[r2SCAN+D4+SOC] Cs2ZnF4 [I4/mmm], on the lattice of Fr2ZnF4: calculated direct gap Eg,dir = 6.225 eV
[DFT-HSE06] BaLa2Zn2 [Cmmm, #65]: V/N = 34.5 Å3/atom
[DFT-PBEsol] Ba3V2O8 [R-3m]: frequency of the lowest Γ-point optical mode (negative values denote imaginary frequencies) = 29.16 1/cm, average ε∞ = 4.032, zero-frequency electronic refractive index (directional average) = 2.008, Δn (ne − no) = 0.013
[DFT-PBEsol] hexagonal LiO [P63/mmc], +2% biaxial strain in the (11-20) plane, other dimensions held: frequency of the lowest Γ-point optical mode (negative values denote imaginary frequencies) = 110.4 1/cm, average ε∞ = 3.121, zero-frequency electronic refractive index (directional average) = 1.767
[OFR2] Sr2Pt2Sn [Immm, #71]: near-Fermi-level density of states (DOS, window half-width ≈ 0.2 eV) = 0.534 states/eV per atom
[DFT-HSE06] SrGe2S3 [P-3m1]: calculated energy gap = 1.45 eV
[DFT-r2SCAN] Ga3AlPAs3 [Pmm2, #25], +1.5% (001) biaxial strain (remark: without LO-TO splitting): highest phonon wavenumber at q = 0 (without LO–TO splitting) = 409 1/cm
[DFT-r2SCAN] RhSn2 [Fm-3m], +2% biaxial strain in the (001) plane (remark: without LO-TO splitting): highest phonon wavenumber at q = 0 (without LO–TO splitting) = 153 1/cm